{"formula": "ZrCuSi2", "sg": "P4/nmm", "case": "r2SCAN structure", "xc": "r2SCAN", "Sharvin conductance per unit area through the (001) plane [×10¹⁵ S/m²]": 0.371, "Sharvin conductance per unit area through the (100) plane [×10¹⁵ S/m²]": 0.543, "Sharvin conductance per unit area through the (110) plane [×10¹⁵ S/m²]": 0.498, "Sharvin conductance per unit area through the (101) plane [×10¹⁵ S/m²]": 0.534, "Sharvin conductance per unit area through the (111) plane [×10¹⁵ S/m²]": 0.499}
{"formula": "Zr3As2", "sg": "Pnma", "case": "r2SCAN structure, axes b < c < a", "xc": "PBEsol", "Sharvin conductance per unit area through the (001) plane [×10¹⁵ S/m²]": 0.277, "Sharvin conductance per unit area through the (100) plane [×10¹⁵ S/m²]": 0.237, "Sharvin conductance per unit area through the (010) plane [×10¹⁵ S/m²]": 0.221, "Sharvin conductance per unit area through the (110) plane [×10¹⁵ S/m²]": 0.223, "Sharvin conductance per unit area through the (101) plane [×10¹⁵ S/m²]": 0.270, "Sharvin conductance per unit area through the (011) plane [×10¹⁵ S/m²]": 0.231}
{"formula": "ZrPdSi", "sg": "No. 62", "case": "at the r2SCAN equilibrium geometry, lattice constants ordered b < a < c", "xc": "r²SCAN + SOC", "remark": "its Fermi surface is small, so slight doping could change this greatly", "Sharvin conductance per unit area through the (111) plane [×10¹⁵ S/m²]": 0.0539}
{"formula": "B19 AuCd", "case": "at the r2SCAN equilibrium geometry, lattice constants ordered b < a < c", "xc": "r²SCAN + SOC", "Sharvin conductance per unit area through the (111) plane [×10¹⁵ S/m²]": 0.785}
{"formula": "Pt5AgP", "sg": "No. 123", "case": "at the r2SCAN equilibrium geometry", "xc": "r²SCAN + SOC", "remark": "the lattice has imaginary phonons at 295 K in one or more functionals", "Sharvin conductance per unit area through the (001) plane [×10¹⁵ S/m²]": 0.655, "Sharvin conductance per unit area through the (100) plane [×10¹⁵ S/m²]": 0.700, "Sharvin conductance per unit area through the (110) plane [×10¹⁵ S/m²]": 0.699, "Sharvin conductance per unit area through the (101) plane [×10¹⁵ S/m²]": 0.708, "Sharvin conductance per unit area through the (111) plane [×10¹⁵ S/m²]": 0.692}
{"formula": "NbPd2", "sg": "No. 71", "xc": "LAK", "remark": "not checked against measurements", "Sharvin conductance per unit area through the (111) plane [×10¹⁵ S/m²]": 0.993, "ballistic conductance per area, mean over all planes [×10¹⁵ S/m²]": 0.872}
{"formula": "Y2Ir3Ge5", "sg": "No. 72", "case": "structure optimized with r2SCAN, axes chosen so that b > a > c", "xc": "HSE06", "Sharvin conductance per unit area through the (111) plane [×10¹⁵ S/m²]": 0.250}
{"formula": "Ni2B", "sg": "I4/mcm", "xc": "RPBE", "remark": "not checked against measurements", "Sharvin conductance per unit area through the (001) plane [×10¹⁵ S/m²]": 1.05, "Sharvin conductance per unit area through the (100) plane [×10¹⁵ S/m²]": 0.805, "Sharvin conductance per unit area through the (110) plane [×10¹⁵ S/m²]": 0.864, "Sharvin conductance per unit area through the (101) plane [×10¹⁵ S/m²]": 1.01, "Sharvin conductance per unit area through the (111) plane [×10¹⁵ S/m²]": 0.992, "ballistic conductance per area, mean over all planes [×10¹⁵ S/m²]": 0.943}
{"formula": "ScNi2", "sg": "No. 227", "case": "at the r2SCAN equilibrium geometry", "xc": "r2SCAN", "Sharvin conductance per unit area through the (001) plane [×10¹⁵ S/m²]": 0.517, "Sharvin conductance per unit area through the (110) plane [×10¹⁵ S/m²]": 0.537, "Sharvin conductance per unit area through the (111) plane [×10¹⁵ S/m²]": 0.551}
{"formula": "eta-AuSn4", "sg": "Ccce", "case": "r2SCAN structure, axes c < a < b", "xc": "PBEsol", "Sharvin conductance per unit area through the (001) plane [×10¹⁵ S/m²]": 0.532, "Sharvin conductance per unit area through the (100) plane [×10¹⁵ S/m²]": 0.588, "Sharvin conductance per unit area through the (010) plane [×10¹⁵ S/m²]": 0.542, "Sharvin conductance per unit area through the (110) plane [×10¹⁵ S/m²]": 0.594, "Sharvin conductance per unit area through the (101) plane [×10¹⁵ S/m²]": 0.561, "Sharvin conductance per unit area through the (011) plane [×10¹⁵ S/m²]": 0.545}
{"formula": "La2Zn17", "sg": "No. 166", "case": "at the r2SCAN equilibrium geometry", "xc": "r2SCAN", "Sharvin conductance per unit area through the (0001) plane [×10¹⁵ S/m²]": 0.350, "Sharvin conductance per unit area through the (10-10) plane [×10¹⁵ S/m²]": 0.343, "Sharvin conductance per unit area through the (11-20) plane [×10¹⁵ S/m²]": 0.338, "Sharvin conductance per unit area through the (10-11) plane [×10¹⁵ S/m²]": 0.346}
{"formula": "CaPt5", "sg": "No. 191", "xc": "r2SCAN", "remark": "not checked against measurements", "Sharvin conductance per unit area through the (0001) plane [×10¹⁵ S/m²]": 0.721, "Sharvin conductance per unit area through the (10-10) plane [×10¹⁵ S/m²]": 0.514, "Sharvin conductance per unit area through the (11-20) plane [×10¹⁵ S/m²]": 0.525, "Sharvin conductance per unit area through the (10-11) plane [×10¹⁵ S/m²]": 0.706, "ballistic conductance per area, mean over all planes [×10¹⁵ S/m²]": 0.641}
{"formula": "Sr2Rh5B4", "sg": "Fmmm", "case": "r2SCAN structure, axes a < b < c", "xc": "PBEsol", "Sharvin conductance per unit area through the (111) plane [×10¹⁵ S/m²]": 0.402}
{"formula": "YNi2", "sg": "Fd-3m", "case": "r2SCAN structure", "xc": "r²SCAN + SOC", "Sharvin conductance per unit area through the (001) plane [×10¹⁵ S/m²]": 0.313, "Sharvin conductance per unit area through the (110) plane [×10¹⁵ S/m²]": 0.328, "Sharvin conductance per unit area through the (111) plane [×10¹⁵ S/m²]": 0.337}
{"formula": "BaRu2Ge2", "sg": "No. 70", "case": "r²SCAN geometry, a < b < c setting", "xc": "HSE06", "Sharvin conductance per unit area through the (111) plane [×10¹⁵ S/m²]": 0.0826}
{"formula": "Mg2Hg", "sg": "No. 62", "case": "at the r2SCAN equilibrium geometry, lattice constants ordered b < a < c", "xc": "r²SCAN + SOC", "Sharvin conductance per unit area through the (111) plane [×10¹⁵ S/m²]": 0.537}
{"formula": "NbReSi", "sg": "No. 46", "case": "structure optimized with r2SCAN, axes chosen so that b > a > c", "xc": "HSE06", "Sharvin conductance per unit area through the (001) plane [×10¹⁵ S/m²]": 0.107, "Sharvin conductance per unit area through the (100) plane [×10¹⁵ S/m²]": 0.132, "Sharvin conductance per unit area through the (010) plane [×10¹⁵ S/m²]": 0.149, "Sharvin conductance per unit area through the (110) plane [×10¹⁵ S/m²]": 0.138, "Sharvin conductance per unit area through the (101) plane [×10¹⁵ S/m²]": 0.137, "Sharvin conductance per unit area through the (011) plane [×10¹⁵ S/m²]": 0.128}
{"formula": "BaRu2P2", "sg": "No. 139", "case": "at the r2SCAN equilibrium geometry", "xc": "PBEsol", "Sharvin conductance per unit area through the (001) plane [×10¹⁵ S/m²]": 0.248, "Sharvin conductance per unit area through the (100) plane [×10¹⁵ S/m²]": 0.343, "Sharvin conductance per unit area through the (110) plane [×10¹⁵ S/m²]": 0.333, "Sharvin conductance per unit area through the (101) plane [×10¹⁵ S/m²]": 0.341, "Sharvin conductance per unit area through the (111) plane [×10¹⁵ S/m²]": 0.331}
{"formula": "Nb5Sb4", "sg": "No. 87", "case": "at the r2SCAN equilibrium geometry", "xc": "r²SCAN + SOC", "Sharvin conductance per unit area through the (001) plane [×10¹⁵ S/m²]": 0.327, "Sharvin conductance per unit area through the (100) plane [×10¹⁵ S/m²]": 0.267, "Sharvin conductance per unit area through the (110) plane [×10¹⁵ S/m²]": 0.245, "Sharvin conductance per unit area through the (101) plane [×10¹⁵ S/m²]": 0.321, "Sharvin conductance per unit area through the (111) plane [×10¹⁵ S/m²]": 0.316}
{"formula": "Ca5Pb3", "sg": "No. 193", "case": "at the r2SCAN equilibrium geometry", "xc": "r2SCAN", "Sharvin conductance per unit area through the (0001) plane [×10¹⁵ S/m²]": 0.330, "Sharvin conductance per unit area through the (10-10) plane [×10¹⁵ S/m²]": 0.130, "Sharvin conductance per unit area through the (11-20) plane [×10¹⁵ S/m²]": 0.129, "Sharvin conductance per unit area through the (10-11) plane [×10¹⁵ S/m²]": 0.272}
{"formula": "Hf3P2", "sg": "No. 62", "case": "relaxed using the r2SCAN functional, b the shortest axis and a the longest", "xc": "PBEsol", "Sharvin conductance per unit area through the (111) plane [×10¹⁵ S/m²]": 0.264}
{"formula": "LiPtIn2", "sg": "Fm-3m", "case": "r2SCAN structure", "xc": "LAK", "Sharvin conductance per unit area through the (001) plane [×10¹⁵ S/m²]": 0.630, "Sharvin conductance per unit area through the (110) plane [×10¹⁵ S/m²]": 0.611, "Sharvin conductance per unit area through the (111) plane [×10¹⁵ S/m²]": 0.643}
{"formula": "Ba3Hg10In", "sg": "No. 71", "case": "r²SCAN geometry, a < b < c setting", "xc": "HSE06", "Sharvin conductance per unit area through the (001) plane [×10¹⁵ S/m²]": 0.282, "Sharvin conductance per unit area through the (100) plane [×10¹⁵ S/m²]": 0.298, "Sharvin conductance per unit area through the (010) plane [×10¹⁵ S/m²]": 0.231, "Sharvin conductance per unit area through the (110) plane [×10¹⁵ S/m²]": 0.289, "Sharvin conductance per unit area through the (101) plane [×10¹⁵ S/m²]": 0.300, "Sharvin conductance per unit area through the (011) plane [×10¹⁵ S/m²]": 0.250}
{"formula": "Pt2Al3", "sg": "P-3m1", "xc": "r²SCAN + SOC", "remark": "not checked against measurements", "Sharvin conductance per unit area through the (0001) plane [×10¹⁵ S/m²]": 0.298, "Sharvin conductance per unit area through the (10-10) plane [×10¹⁵ S/m²]": 0.471, "Sharvin conductance per unit area through the (11-20) plane [×10¹⁵ S/m²]": 0.477, "Sharvin conductance per unit area through the (10-11) plane [×10¹⁵ S/m²]": 0.422, "ballistic conductance per area, mean over all planes [×10¹⁵ S/m²]": 0.422}
{"formula": "LaAuIn", "sg": "P-62m", "case": "r2SCAN structure", "xc": "LAK", "Sharvin conductance per unit area through the (0001) plane [×10¹⁵ S/m²]": 0.366, "Sharvin conductance per unit area through the (10-10) plane [×10¹⁵ S/m²]": 0.186, "Sharvin conductance per unit area through the (11-20) plane [×10¹⁵ S/m²]": 0.185, "Sharvin conductance per unit area through the (10-11) plane [×10¹⁵ S/m²]": 0.335}
{"formula": "Pd5AgP", "sg": "P4/mmm", "xc": "RPBE", "remark": "not checked against measurements", "Sharvin conductance per unit area through the (001) plane [×10¹⁵ S/m²]": 0.551, "Sharvin conductance per unit area through the (100) plane [×10¹⁵ S/m²]": 0.545, "Sharvin conductance per unit area through the (110) plane [×10¹⁵ S/m²]": 0.585, "Sharvin conductance per unit area through the (101) plane [×10¹⁵ S/m²]": 0.558, "Sharvin conductance per unit area through the (111) plane [×10¹⁵ S/m²]": 0.574, "ballistic conductance per area, mean over all planes [×10¹⁵ S/m²]": 0.560}
{"formula": "PtSn4-type IrSn4", "case": "structure optimized with r2SCAN, axes chosen so that b > a > c", "xc": "LAK", "Sharvin conductance per unit area through the (001) plane [×10¹⁵ S/m²]": 0.362, "Sharvin conductance per unit area through the (100) plane [×10¹⁵ S/m²]": 0.371, "Sharvin conductance per unit area through the (010) plane [×10¹⁵ S/m²]": 0.279, "Sharvin conductance per unit area through the (110) plane [×10¹⁵ S/m²]": 0.374, "Sharvin conductance per unit area through the (101) plane [×10¹⁵ S/m²]": 0.387, "Sharvin conductance per unit area through the (011) plane [×10¹⁵ S/m²]": 0.368}
{"formula": "Sc3Ni2Si3", "sg": "No. 63", "case": "r²SCAN geometry, a < b < c setting", "xc": "PBEsol", "Sharvin conductance per unit area through the (111) plane [×10¹⁵ S/m²]": 0.313}
{"formula": "ZrBe2", "sg": "No. 191", "xc": "PBEsol", "remark": "not checked against measurements; the lattice has imaginary phonons at 295 K in one or more functionals", "Sharvin conductance per unit area through the (0001) plane [×10¹⁵ S/m²]": 0.946, "Sharvin conductance per unit area through the (10-10) plane [×10¹⁵ S/m²]": 0.633, "Sharvin conductance per unit area through the (11-20) plane [×10¹⁵ S/m²]": 0.657, "Sharvin conductance per unit area through the (10-11) plane [×10¹⁵ S/m²]": 0.833, "ballistic conductance per area, mean over all planes [×10¹⁵ S/m²]": 0.767}
{"formula": "alpha-V2C", "case": "DFT-r2SCAN optimised structure, a_0 < c_0 < b_0", "xc": "PBEsol", "Sharvin conductance per unit area through the (001) plane [×10¹⁵ S/m²]": 0.430, "Sharvin conductance per unit area through the (100) plane [×10¹⁵ S/m²]": 0.449, "Sharvin conductance per unit area through the (010) plane [×10¹⁵ S/m²]": 0.331, "Sharvin conductance per unit area through the (110) plane [×10¹⁵ S/m²]": 0.411, "Sharvin conductance per unit area through the (101) plane [×10¹⁵ S/m²]": 0.440, "Sharvin conductance per unit area through the (011) plane [×10¹⁵ S/m²]": 0.394}
{"formula": "Lu3Cu4Ge4", "sg": "No. 71", "case": "r²SCAN geometry, a < b < c setting", "xc": "HSE06", "Sharvin conductance per unit area through the (111) plane [×10¹⁵ S/m²]": 0.288}
{"formula": "B2 YTl", "case": "at the r2SCAN equilibrium geometry", "xc": "LAK", "Sharvin conductance per unit area through the (001) plane [×10¹⁵ S/m²]": 0.355, "Sharvin conductance per unit area through the (110) plane [×10¹⁵ S/m²]": 0.377, "Sharvin conductance per unit area through the (111) plane [×10¹⁵ S/m²]": 0.374}